First-principles data

r2SCAN+rVV10 with HSE06 band edges run on I-4 Zr3Te(100) on Fm-3m MgO(100) (remark: this method failed a lab check: a barrier's change between two metals on one substrate) finished: barrier height Φ_Bn = 2.12 eV